{"compound": "indiffusion of atomic nitrogen at the aluminum/nickel-terminated NiAl(110) surface", "system": "initial state: most stable subsurface site down to 2.15 Å, final state: most stable site 2.15–4.3 Å deep, moving atom: the most weakly adsorbed of 7 N per cell (10.0 nm⁻²), others remain adsorbed", "method": "BEEF-vdW on rescaled rev-vdW-DF2 geometries", "remark": "not checked against measurements; the layer reconstructs the surface, and other reconstructions may be lower", "overall barrier (without zero-point energy) [eV]": 0.36}
{"compound": "outward diffusion of N at the Si/Ti-terminated Ti5Si3(0001) surface", "system": "the most weakly bound atom of an adsorbed layer of 10.4 N atoms/nm² (5 per cell), with the others left on the surface, from its most stable site up to 2.15 Å deep to that on the surface", "method": "RPBE on rescaled rev-vdW-DF2 geometries", "remark": "not checked against measurements; metastable, as a structure with one of the layer's atoms under the surface lies lower; the highest saddle may be that of a move along the surface", "overall barrier (without zero-point energy) [eV]": 2.95}
{"compound": "(0001) surface of cobalt carrying 1.2 F per nm² on the terrace", "system": "etch step *CoF + *F → CoF2(g) (the Co is an adatom, and takes F from the terrace), 0.84 nm² supercell", "method": "r2SCAN+rVV10", "remark": "not checked against measurements; the open-shell product is less sure", "overall barrier (largest rise from any state to a later one, desorption included) [eV]": 2.98}
{"compound": "inward diffusion of H at the Mo(100) surface", "system": "the most weakly bound atom of an adsorbed layer of 10.1 H atoms/nm² (8 per cell), with the others left on the surface, from its most stable site on the surface to that up to 2.15 Å deep", "method": "rev-vdW-DF2", "remark": "not checked against measurements; the saddle leads to a state with another adatom moved", "overall barrier (without zero-point energy) [eV]": 0.99, "zero-point correction to the barrier [eV]": 0.03, "rate prefactor (300 °C) [s⁻¹]": 7.8e+12}
{"compound": "outward diffusion of N at the Ni/Si-terminated NiSi(010) surface", "system": "axes b < a < c, the most weakly bound atom of an adsorbed layer of 5.2 N atoms/nm² (3 per cell), with the others left on the surface, from its most stable site up to 2.15 Å deep to that on the surface", "method": "RPBE on rescaled rev-vdW-DF2 geometries", "remark": "not checked against measurements", "overall barrier (without zero-point energy) [eV]": 0.17}
{"compound": "RuAl(110) with 4.0 F per nm² on the terrace", "system": "etch step *RuF3 + *F → RuF4(g) (the Ru is an adatom, and takes F from the terrace), 1.00 nm² supercell", "method": "RPBE//r2SCAN+rVV10", "remark": "not checked against measurements; its electronic state is in doubt; r2SCAN+rVV10's magnetism here may be an artefact; the open-shell product is less sure", "overall barrier (largest rise from any state to a later one, desorption included) [eV]": 3.98}
{"compound": "clean m-ZrO₂(1̄11)", "system": "etch step *OH + *OH → *O + H2O(g) (H2O forming from OH and a neighbouring OH; once the site has reacted with 2 HCl), 1.33 nm² supercell", "method": "ωB97M-V//r2SCAN+rVV10", "remark": "not checked against measurements; a better way to the gas may need less; the initial surface may have a lower form", "overall barrier (largest rise from any state to a later one, desorption included) [eV]": 2.94}
{"compound": "α-cristobalite SiO₂(101) with 4.9 Q3 silanols (single Si-OH) per nm²", "system": "reaction O-Zr(NEtMe)3* + NH3 → O-Zr(NH2)(NEtMe)2* + HNEtMe (co-reactant's ligand exchange; following O-H* + Zr(NEtMe)4 → O-Zr(NEtMe)3* + HNEtMe; the grafted Zr is bonded to one O and one OH of the surface), 1.63 nm² supercell", "method": "r2SCAN+rVV10", "remark": "this method missed its lab check on barriers; a lower path may exist; the path ends above the lowest product, and the step's own rise may be far lower", "overall barrier (largest rise from any state to a later one, desorption included) [eV]": 1.42}
{"compound": "AlN(0001) with a mixed 3:1 OH:H₂O termination covering all outermost Al atoms", "system": "etch step *Al + *OH + HCl(g) + H2O(g) → *Al-Cl + H2O(g) + H2O(g) (HCl turning OH into H2O, with H2O as the proton's relay), cell area 1.00 nm²", "method": "HSE06-D3(BJ)//r2SCAN+rVV10", "remark": "not checked against measurements; a better way to the gas may need less; a higher saddle may lie on the way; a lower path may exist; other bonds change too; the polar slab has an unscreened field; the saddle covers only a later part of the step; the surface is metastable, as it has a lower form", "overall barrier (largest rise from any state to a later one, desorption included) [eV]": 3.27}
{"compound": "GaF3(01-12) at its fivefold site", "system": "ligand transfer F* + SiCl4 → Cl* + SiFCl3, which hands Cl to a top Ga atom (originally bonded to 5 F; already with 1 Cl in place of as many F), 2.01 nm² cell", "method": "rev-vdW-DF2//r2SCAN+rVV10", "remark": "r2SCAN+rVV10 missed its lab check on barriers; a higher saddle may lie on the way; other bonds change too; the ligand ends on another atom; the saddle covers only a later part of the step", "overall barrier (largest rise from any state to a later one, desorption included) [eV]": 0.05}
{"compound": "amorphous HfO₂ with an OH coverage of 6.7 nm⁻²", "system": "etch step *Hf + *OH + HF(g) + NH3(g) → *Hf-F + H2O(g) + NH3(g) (HF turning OH into H2O, with NH3 as the proton's relay), 1.19 nm² supercell", "method": "HSE06-D3(BJ)//r2SCAN+rVV10", "remark": "not checked against measurements; a better way to the gas may need less; a higher saddle may lie on the way; one patch of a glass that a learned potential made; the saddle covers only a later part of the step", "overall barrier (largest rise from any state to a later one, desorption included) [eV]": 1.92}
{"compound": "out-diffusion of nitrogen at the stepped (211) surface of iridium", "system": "N overlayer of areal density 5.5 nm⁻² (4 atoms per cell), most weakly held atom rising from its optimal site 2.15 to 4.3 Å beneath the surface to its optimal site no more than 2.15 Å beneath it, remainder left adsorbed", "method": "r2SCAN+rVV10 on rescaled rev-vdW-DF2 geometries", "remark": "not checked against measurements", "overall barrier (without zero-point energy) [eV]": 1.77}